Simulation summary

Formula & Symmetry & System & Functional & Remark & Result \\
\hline
clean (110) surface of tungsten & - & inhibitor layer of HCOOH (bound by HCOOH → CHO2* + ½ H2), 1.48 nm² supercell & r2SCAN+rVV10 & this method missed its lab check on layers' densities and losses & differential reaction energy per molecule between coverages of 0 and 0.7 nm⁻² -2.18 eV; differential reaction energy per molecule between coverages of 0.7 and 1.3 nm⁻² -2.26 eV; differential reaction energy per molecule between coverages of 1.3 and 2 nm⁻² -2.31 eV; differential reaction energy per molecule between coverages of 2 and 2.7 nm⁻² -2.29 eV; differential reaction energy per molecule between coverages of 2.7 and 4 nm⁻² -2.35 eV; differential reaction energy per molecule between coverages of 4 and 4.7 nm⁻² -2.42 eV \\
alpha-germanium(II) telluride & - & silicon-for-tellurium substitution, best-case growth conditions for incorporation, μ_Si = -0.11 eV and μ_Te = -0.08 eV with the elemental standard states as zero & r2SCAN+rVV10 with HSE06 band edges + a hydrogenic model with r2SCAN's band mass & not checked against measurements & formation energy in the 0 charge state with the Fermi level at the valence band maximum 1.81 eV; formation energy in the -1 charge state with the Fermi level at the valence band maximum 1.81 eV \\
rutile TiO2 with 1 Sc for Ti and 1 Ta for Ti in 8 formula units & - & lowest arrangement found, stress-free, space group P1, the ideal rutile cell's axes a ≤ b & GGA-PBEsol & the same calculation in r2SCAN+rVV10 missed its lab check; functionals give different space groups; the cell is polar, so this may be a frozen ferroelectric's response; undoped rutile TiO2 comes out much too soft & soft-mode frequency ω$_{s}$ in the a direction 47 1/cm; frequency of the soft mode polarized along b 48 1/cm; frequency of the soft mode polarized along c 85 1/cm; soft-mode dielectric strength normalised to the sum over all polar phonons (E ∥ a) 0.44; Δε$_{soft}$/ε$_{ion}$ along b 0.23; c-axis soft-mode contribution normalized to the c-axis ionic dielectric constant 0.26 \\
NiCl2(10-14) & - & ligand transfer Cl* + Zn(C2H5)2 → C2H5* + ZnCl(C2H5), which hands C2H5 to a top Ni atom (originally bonded to 5 Cl), 1.44 nm² cell & r2SCAN+rVV10 & not checked against measurements; its electronic state is in doubt & energy change of reaction, separated reactants to products after desorption 0.72 eV; ΔE from separated reactants to adsorbed products, prior to desorption -0.25 eV; ΔE$_{des}$ of the gaseous product 0.97 eV \\
gaseous Te(SiMe3)F⁻ & - & doublet, rearranged, anion of: fluoro(trimethylsilyl)tellurium & ωB97X-D3(BJ) & - & d(Te–Si) 2.609 angstrom; d(Te–F) 2.877 angstrom \\
HCO* → CH* + O* on the Si-terminated NiSi$_{2}$(111) surface & - & - & RPBE//rev-vdW-DF2 & - & reaction barrier measured from the adsorbed reactant 1.28 eV \\
amorphous In-Ga-Zn-O (In:Ga:Zn = 3:1:2) & - & In atom (neighbours O at 2.08, 2.10, 2.20, 2.21, 2.26 and 2.38 Å; nearest metal Zn at 3.11 Å; 2.81 Å from the defect) at interstitial H (charge +1; as a hydroxyl; nearest metals Ga at 2.4 Å, In at 2.6 Å, In at 2.6 Å, Zn at 2.7 Å and In at 2.8 Å) & HSE06 on r2SCAN geometries & such values missed their lab check, which had only other elements; a learned potential made the glass & nuclear quadrupole interaction constant C_Q(¹¹⁵In) 222 MHz; quadrupolar asymmetry parameter η$_{Q}$ 0.27 \\
pristine (101) face of TiO$_{2}$ in the anatase structure & - & ordered monolayer of the thiol C12H23F3S (R-SH → RS* + H*, R = 12,12,12-trifluorododecyl, H* on a surface anion), coverage 3.88 molecules nm⁻², 3 per surface cell & optB88-vdW on rev-vdW-DF2 geometries & not checked against measurements; protons moved, so the layer isn't quite the equation's product & ΔE$_{rxn}$ per molecule (vs uncoated surface + gas, negative if favourable) -2.20 eV \\
clean (0001) surface of ruthenium & - & reaction Ru(tmm)(CO)3 → Ru(tmm)(CO)2* + CO* (Ru(tmm)(CO)3 = tricarbonyl(trimethylenemethane)ruthenium) at a full inhibitor layer of trimethylamine (bound by NMe3 → C3H8N* + ½ H2; 3.2 per nm²), less one molecule per cell,, 1.57 nm² surface unit cell, gas-phase pressure of 10 Pa & transition-state theory on r2SCAN+rVV10 & not checked against measurements; from a constrained structure, not a true saddle; the inhibitors move aside, over an unknown barrier; the top may be a constrained point on the way into the layer; with estimated vibrations & log10 of the site-normalized net reaction rate in s⁻¹ at 150 °C, with competing channels neglected 1.4; log10 of the site-normalized net reaction rate in s⁻¹ at 250 °C, with competing channels neglected 0.9; log10 of the site-normalized net reaction rate in s⁻¹ at 350 °C, with competing channels neglected 0.7 \\
gaseous [Be(NH2)2]2 & - & - & PBE0-D3(BJ) & - & dipole moment μ 0.01 D; ε$_{HOMO}$ -6.40 eV; theoretical H-L gap 5.89 eV; ZPE 292.8 kJ/mol; S⦵(298 K) 359 J/(mol K); harmonic vibrational frequency of the most intense IR band 1158 1/cm \\
hafnium(III) nitride (HfN) & Fm-3m, cubic & zinc diffusing by the vacancy mechanism, substituting for N, as a complex with a vacant N site & r²SCAN & not checked against measurements & solute–vacancy binding enthalpy at 0 K (positive when the pair is bound) 0.21 eV \\
amorphous In-Ga-Zn-O (In:Ga:Zn = 2:1:3) & - & In atom (bonded to 6 O; 3.05 Å from the defect) at interstitial H (charge +1; as a hydroxyl; nearest metals Ga at 2.4 Å, In at 2.6 Å, In at 2.7 Å, In at 2.8 Å and In at 3.1 Å) & r²SCAN & not checked against measurements; a learned potential made the glass; without the cell's charged background, about 0.2 eV higher per unit of positive charge; with the core hole its sign may differ & initial-state In 1s core-level shift (CLS) from the mean In binding energy in the defect-free film 0.32 eV; In 1s binding energy shift in the initial-state approximation, relative to the same atom without the defect 0.12 eV \\
amorphous In-Ga-Zn-O (In:Ga:Zn = 1:2:1) & - & O atom (bonded to 2 Ga and 1 Zn; 2.94 Å from the defect) at an O vacancy (charge 0; the missing O was bonded to 3 Ga; nearest metals Ga at 1.5 Å, Ga at 1.7 Å, Ga at 2.6 Å, Ga at 3.4 Å and Zn at 3.4 Å) & LAK on r2SCAN geometries & such values missed their lab check; a learned potential made the glass & C_Q(¹⁷O) 5.33 MHz \\
gaseous Au(OH) & - & name: hydroxogold & ωB97X-D3(BJ) & - & zero-point energy 0.333 eV \\
the reaction HCOOH* → COOH* + H* on Mo(110) precovered with 10.7 F per nm² & - & 1.12 nm² cell & harmonic transition-state theory on RPBE//rev-vdW-DF2 & the layer has a lower arrangement that the search missed; the barrier may be too high, as the path starts above the reactants' lowest state; the layer rearranges into a higher form than its reference, and a lower one may exist; any barrier to entering the layer is left out & log10 of the reactive sticking coefficient at 300 °C, neglecting site blocking by the layer -4.8 \\
interstitial O in amorphous InGaZnO4 (cooled at 3 K/ps) & - & at a site where it rests at charge 0 as a peroxide ion, with O bonded to Ga at 2.02 Å, In at 2.22 Å, and O bonded to In at 2.16 Å, In at 2.24 Å & r²SCAN & a learned potential made the glass; not checked against measurements, and a related check on crystals missed; the RPA puts such levels lower in energy; one site in one model & transition level ε(2−/0) measured down from the CBM 0.88 eV \\